DFT results

Calculations on interstitial N at the C core of the 90° Shockley partial in SiC in F-43m (Burgers vector 1/6⟨112⟩, line along ⟨110⟩, glide plane (111), core structure: glide set, with the double-period reconstruction, one defect per 12.3 Å of line) with r2SCAN meta-GGA (remark: this method missed its lab check in Si) yield a defect–dislocation binding energy at EF = EV + 0.52 eV, positive for attraction of 4.55 eV and a defect–dislocation binding energy at EF = EV + 1.72 eV, positive for attraction of 4.42 eV.